We ran DFT (r2SCAN) on the vacancy-lanthanum pair (V_O–La_Hf) in monoclinic HfO₂ (+1 charge state, on the oxygen site with 3 hafnium neighbors between 2.04 and 2.14 Å) (remark: such values missed their lab check, which had only other elements; the frozen core may make Hf's shifts 10 to 20% too large) and found that its initial-state ΔBE(Hf 4f) vs. defect-free crystal (single atom at r = 2.8 Å from defect center) is 0.17 eV, its initial-state ΔBE(Hf 4f) vs. defect-free crystal (single atom at r = 3.0 Å from defect center) is 0.44 eV, its initial-state ΔBE(Hf 4f) vs. defect-free crystal (single atom at r = 3.9 Å from defect center) is -0.01 eV and its initial-state ΔBE(Hf 4f) vs. defect-free crystal (single atom at r = 5.1 Å from defect center) is 0.45 eV. When yttrium at the zirconium position in ordered Hf₀.₅Zr₀.₅O₂ [Pc] (polar orthorhombic, layer-by-layer Hf/Zr ordering on (001), defect charge -1) is calculated with DFT (r2SCAN) (remark: such values missed their lab check, which had only other elements; the frozen core may make Hf's shifts 10 to 20% too large), the initial-state ΔBE(Hf 4f) vs. defect-free crystal (single atom at r = 3.4 Å from defect center) is -0.22 eV, the initial-state contribution to the Hf 4f XPS binding-energy shift from the pristine crystal, averaged over 3 atoms 3.5 Å from the defect centre is -0.17 eV and the initial-state ΔBE(Hf 4f) vs. defect-free crystal (single atom at r = 3.7 Å from defect center) is -0.24 eV. When nitrogen at the oxygen position in HfSiO₄ [I4₁/amd] (charge state -1) is calculated with DFT (r2SCAN) (remark: such values missed their lab check, which had only other elements; the frozen core may make Hf's shifts 10 to 20% too large), the initial-state ΔBE(Hf 4f) vs. defect-free crystal (single atom at r = 2.0 Å from defect center) is -0.97 eV and the initial-state ΔBE(Hf 4f) vs. defect-free crystal (single atom at r = 2.1 Å from defect center) is -0.79 eV.